First-principles data

According to hybrid DFT (HSE06), Tl2SrPbBr6 [No. 146] (remark: doubtful: it includes the strain energy of another functional's geometry) has an E_mix (ref. TlPbBr3 and TlSrBr3, both R3c) of 3.881 meV atom⁻¹.